{"formula": "reconstructed clean β-Si3N4(0001) surface after adsorption of 9.3 H/nm²", "case": "removal of one surface atom as NH3(g), surface area of 1.50 nm² per cell", "xc": "HSE06//r²SCAN+rVV10", "remark": "not checked against measurements; a rebuilt layer, which a real surface needn't reach; an upper bound", "minimum removal energy over the sites sampled, any ligands coming from the surface [eV]": 5.18}
{"formula": "AlN(0001) at 3 F per 4 top-layer Al, in which 1.0 N atoms per nm² have each been replaced by 3 F", "case": "removal of one surface atom as AlF3(g), surface area of 1.00 nm² per cell", "xc": "rev-vdW-DF2//r²SCAN+rVV10", "remark": "not checked against measurements; a rebuilt layer, which a real surface needn't reach; an upper bound; the polar slab has an unscreened field", "minimum removal energy over the sites sampled, any ligands coming from the surface [eV]": 4.63}
{"formula": "bare 2×2-reconstructed Si(111) containing adatoms and rest atoms, following chlorine adsorption to 3.9 × 10¹⁴ cm⁻²", "case": "removal of one surface atom as SiCl4(g), surface area of 1.53 nm² per cell", "xc": "HSE06//r²SCAN+rVV10", "remark": "not checked against measurements; an upper bound", "minimum removal energy over the sites sampled, any ligands coming from the surface [eV]": 4.54}
{"formula": "initially bare Ru(0001), after adsorbing 7.9 I per nm²", "case": "removal of one surface atom as RuI4(g), 0.76 nm² cell", "xc": "RPBE//r²SCAN+rVV10", "remark": "not checked against measurements; an upper bound", "minimum removal energy over the sites sampled, any ligands coming from the surface [eV]": 3.15}
{"formula": "GaN(0001), with NH2 on three in four of the top Ga atoms and NH3 on the rest, after adsorbing 5.7 HF per nm²", "case": "removal of one surface atom as NH3(g), 1.05 nm² cell", "xc": "RPBE//r²SCAN+rVV10", "remark": "not checked against measurements; an upper bound; the polar slab has an unscreened field", "minimum removal energy over the sites sampled, any ligands coming from the surface [eV]": 0.08}
{"formula": "16.4 Cl atoms nm⁻² on initially bare CoSi2(111) ending in a Si-Co-Si trilayer", "case": "removal of one surface atom as CoCl3(g), surface area of 1.10 nm² per cell", "xc": "RPBE//r²SCAN+rVV10", "remark": "not checked against measurements; a rebuilt layer, which a real surface needn't reach; an upper bound; r2SCAN+rVV10's magnetism here may be an artefact", "minimum removal energy over the sites sampled, any ligands coming from the surface [eV]": 0.95}
{"formula": "O-covered RuAl(110) at a coverage of 12.0 O atoms/nm², starting from the clean surface", "case": "removal of one surface atom as RuO4(g), surface area of 1.00 nm² per cell", "xc": "RPBE//r²SCAN+rVV10", "remark": "not checked against measurements; a rebuilt layer, which a real surface needn't reach; an upper bound; r2SCAN+rVV10's magnetism here may be an artefact", "minimum removal energy over the sites sampled, any ligands coming from the surface [eV]": 16.61}
{"formula": "clean Si0.5Ge0.5(100)-p(2×2) with asymmetric dimers after uptake of 0.8 O/nm²", "case": "removal of one surface atom as SiO(g), surface area of 1.23 nm² per cell", "xc": "RPBE//r²SCAN+rVV10", "remark": "not checked against measurements; a rebuilt layer, which a real surface needn't reach; an upper bound; one random arrangement of the alloy", "minimum removal energy over the sites sampled, any ligands coming from the surface [eV]": 2.76}
{"formula": "initially bare diamond(100), with symmetric dimers (2×1), after adsorbing 1.0 HF per nm²", "case": "removal of one surface atom as CF(g), surface area of 1.01 nm² per cell", "xc": "r²SCAN+rVV10", "remark": "not checked against measurements; an upper bound; its electronic state is in doubt; r2SCAN+rVV10's magnetism here may be an artefact", "minimum removal energy over the sites sampled, any ligands coming from the surface [eV]": 8.30}
{"formula": "4H-SiC(000-1), with one H on each top C atom, after adsorbing 6.1 HF per nm²", "case": "removal of one surface atom as SiF4(g), 0.98 nm² cell", "xc": "HSE06//r²SCAN+rVV10", "remark": "not checked against measurements; a rebuilt layer, which a real surface needn't reach; an upper bound; on the hexagonally stacked one of this polytype's two terraces", "minimum removal energy over the sites sampled, any ligands coming from the surface [eV]": 2.64}
{"formula": "initially bare amorphous InGaZnO4, after adsorbing 3.4 HF per nm²", "case": "removal of one surface atom as ZnF2(g), 1.16 nm² cell", "xc": "rev-vdW-DF2//r²SCAN+rVV10", "remark": "not checked against measurements; a rebuilt layer, which a real surface needn't reach; an upper bound; one patch of a glass that a learned potential made", "minimum removal energy over the sites sampled, any ligands coming from the surface [eV]": 3.58}
{"formula": "amorphous Si2N2O with 1.7 NH2/nm², 3.4 OH/nm² and 3.4 NH/nm², after uptake of 0.8 HF/nm²", "case": "removal of one surface atom as H2O(g), surface area of 1.18 nm² per cell", "xc": "HSE06//r²SCAN+rVV10", "remark": "not checked against measurements; a rebuilt layer, which a real surface needn't reach; an upper bound; one patch of a glass that a learned potential made; the starting surface has a lower form", "minimum removal energy over the sites sampled, any ligands coming from the surface [eV]": 3.48}
{"formula": "initially bare Ir(111), after adsorbing 7.9 O per nm²", "case": "removal of one surface atom as IrO3(g), 0.76 nm² cell", "xc": "rev-vdW-DF2//r²SCAN+rVV10", "remark": "not checked against measurements; an upper bound", "minimum removal energy over the sites sampled, any ligands coming from the surface [eV]": 5.59}
{"formula": "H-terminated Ge(111) (one H per top Ge atom) with 4.8 H per nm² additionally adsorbed", "case": "removal of one surface atom as GeH2(g), surface area of 1.25 nm² per cell", "xc": "RPBE//r²SCAN+rVV10", "remark": "not checked against measurements; a rebuilt layer, which a real surface needn't reach; an upper bound", "minimum removal energy over the sites sampled, any ligands coming from the surface [eV]": 1.79}
{"formula": "initially bare Rh(111), after adsorbing 5.4 F per nm²", "case": "removal of one surface atom as RhF3(g), 0.75 nm² cell", "xc": "RPBE//r²SCAN+rVV10", "remark": "not checked against measurements; an upper bound; its electronic state is in doubt; r2SCAN+rVV10's magnetism here may be an artefact", "minimum removal energy over the sites sampled, any ligands coming from the surface [eV]": 3.42}
{"formula": "initially bare InP(110), after adsorbing 2.7 F per nm²", "case": "removal of one surface atom as PF3(g), 1.47 nm² cell", "xc": "r²SCAN+rVV10", "remark": "not checked against measurements; a rebuilt layer, which a real surface needn't reach; an upper bound", "minimum removal energy over the sites sampled, any ligands coming from the surface [eV]": 1.53}
{"formula": "initially clean α-Al2O3(1-102) slab in which 6.6 oxygen atoms per nm² have each been exchanged for 2 F", "case": "removal of one surface atom as AlF3(g), surface area of 1.22 nm² per cell", "xc": "rev-vdW-DF2//r²SCAN+rVV10", "remark": "not checked against measurements; a rebuilt layer, which a real surface needn't reach; an upper bound", "minimum removal energy over the sites sampled, any ligands coming from the surface [eV]": 3.78}
{"formula": "initially bare ZrN(100), after replacing 2.4 N per nm² by 3 Cl each", "case": "removal of one surface atom as ZrCl(g), 0.84 nm² cell", "xc": "rev-vdW-DF2//r²SCAN+rVV10", "remark": "not checked against measurements; an upper bound", "minimum removal energy over the sites sampled, any ligands coming from the surface [eV]": 8.17}
{"formula": "HF-adsorbed fluorinated m-HfO2(-111) (rearranged, with surface F, 0.8 HF/nm²)", "case": "removal of one surface atom as HfF4(g), surface area of 1.31 nm² per cell", "xc": "r²SCAN+rVV10", "remark": "not checked against measurements; a rebuilt layer, which a real surface needn't reach; an upper bound", "minimum removal energy over the sites sampled, any ligands coming from the surface [eV]": 2.74}
{"formula": "initially clean Ag(111) after adsorption of 10.4 H atoms per nm²", "case": "removal of one surface atom as AgH(g), surface area of 0.86 nm² per cell", "xc": "rev-vdW-DF2//r²SCAN+rVV10", "remark": "not checked against measurements; an upper bound", "minimum removal energy over the sites sampled, any ligands coming from the surface [eV]": 2.94}
{"formula": "initially bare GaAs(110), after adsorbing 4.4 O per nm²", "case": "removal of one surface atom as AsO(g), 1.35 nm² cell", "xc": "HSE06//r²SCAN+rVV10", "remark": "not checked against measurements; a rebuilt layer, which a real surface needn't reach; an upper bound", "minimum removal energy over the sites sampled, any ligands coming from the surface [eV]": 4.04}
{"formula": "single-layer MoS2 with 8.6 adsorbed H atoms per nm²", "case": "removal of one surface atom as H2S(g), surface area of 1.40 nm² per cell", "xc": "rev-vdW-DF2//r²SCAN+rVV10", "remark": "not checked against measurements; a rebuilt layer, which a real surface needn't reach; an upper bound; its electronic state is in doubt", "minimum removal energy over the sites sampled, any ligands coming from the surface [eV]": -0.56}